Computed values

As dangling bond (backed by one As, one Ga and one In) with added F near the interface of Al2O3 on As-terminated In0.5Ga0.5As(001), 1.3 Å into the In0.5Ga0.5As from interface 2, the lower As-terminated (001) face of In0.5Ga0.5As against Al2O3 / TASK (remark: one site in one model; shallow levels aren't counted; a lower structure may be missing; the passivant doesn't stay bonded at the defect; the defect moves or rebonds away from this site) / stable charge state at the VBM of In₀.₅Ga₀.₅As: -1 e / stable charge state for the Fermi level at the In₀.₅Ga₀.₅As conduction band minimum: -2 e